First-principles data

According to LDA, AuB (P-3m1) has a mean density of states in a window of roughly ±0.2 eV centred on E<sub>F</sub> of 0.361 states/eV per atom and a mean carrier speed at the Fermi energy of 7.315 10⁵ m/s. At the LDA level, YAu<sub>4</sub>Ag<sub>2</sub> (I4/mmm) shows a mean density of states in a window of roughly ±0.2 eV centred on E<sub>F</sub> of 0.560 states/eV per atom. According to HSE06, PtCu<sub>3</sub>Al<sub>4</sub> (P4/mmm) has a mean density of states in a window of roughly ±0.2 eV centred on E<sub>F</sub> of 0.204 states/eV per atom. At the PBEsol level, MoZn<sub>3</sub>Ga<sub>3</sub> (R-3m) shows a mean density of states in a window of roughly ±0.2 eV centred on E<sub>F</sub> of 0.420 states/eV per atom, a Voigt–Reuss–Hill shear modulus of 67.26 GPa, an isotropic Young's modulus in the Voigt–Reuss–Hill (VRH) scheme of 169.3 GPa, a stiffness matrix element C11 of 229.2 GPa, a stiffness matrix element C12 of 77.45 GPa and a stiffness matrix element C13 of 58.38 GPa. At the HSE06 level, PdTeSe (P3m1) shows a mean density of states in a window of roughly ±0.2 eV centred on E<sub>F</sub> of 0.328 states/eV per atom and a mean carrier speed at the Fermi energy of 6.515 10⁵ m/s. According to LDA, Ni2Ge (P63/mmc) (+2% biaxial strain in the (0001) plane, other dimensions held) has a mean density of states in a window of roughly ±0.2 eV centred on E<sub>F</sub> of 0.605 states/eV per atom, an energy relative to the unstrained structure of 14.55 meV/atom and an average in-plane stress (tensile positive) of 10.09 GPa. At the r2SCAN level, MoSiN2 (P3m1) shows a mean density of states in a window of roughly ±0.2 eV centred on E<sub>F</sub> of 0.143 states/eV per atom. According to PBEsol, TaZnAl<sub>2</sub> (P4/mmm) has a mean density of states in a window of roughly ±0.2 eV centred on E<sub>F</sub> of 0.438 states/eV per atom, a mean carrier speed at the Fermi energy of 6.182 10⁵ m/s, a Voigt–Reuss–Hill shear modulus of 79.29 GPa, an isotropic Young's modulus in the Voigt–Reuss–Hill (VRH) scheme of 199.5 GPa, a stiffness matrix element C11 of 215.6 GPa and a stiffness matrix element C12 of 111.5 GPa. At the BLYP level, TiGe (Pnma) (on the lattice of ZrGe) shows a mean density of states in a window of roughly ±0.2 eV centred on E<sub>F</sub> of 0.512 states/eV per atom. According to rev-vdW-DF2, TaNi<sub>6</sub>Sn (P4/mmm) has a mean density of states in a window of roughly ±0.2 eV centred on E<sub>F</sub> of 0.599 states/eV per atom. According to AM05, LaNiAl<sub>4</sub>Ge<sub>2</sub> (R-3m) has a mean density of states in a window of roughly ±0.2 eV centred on E<sub>F</sub> of 0.238 states/eV per atom. According to HSEsol, Pd<sub>2</sub>CuSn<sub>4</sub> (R-3m) (+3.6% shear strain between [0001] and [1-100]) has a mean density of states in a window of roughly ±0.2 eV centred on E<sub>F</sub> of 0.283 states/eV per atom, an energy relative to the unstrained structure of 4.056 meV/atom and a σ<sub>shear</sub> of 1.696 GPa.